Calculated properties

cobalt gallium germanide (Co4GaGe3) in Pmc2_1, 4.5 GPa by PBE → maximum first-shell bond length around gallium 2.931 angstrom, change in cell volume -2.876 %
TiMoSi2 in Pmm2, -1.5% biaxial strain in the (001) plane by optB88-vdW → D(E) averaged from about 0.2 eV below to about 0.2 eV above E_F 0.474 states/eV per atom, Fermi velocity averaged over the Fermi surface 4.983 10⁵ m/s